crystal  space group  case  functional  harmonic vibrational frequency (64-site supercell, single k-point) [cm⁻¹]
diamond-cubic Ge  Fd-3m  In on Ge's site next to P on Ge's site, at the measured lattice, charge 0, C3v symmetry, local vibrational mode: the highest of 2, 2-fold degenerate  PBEsol  341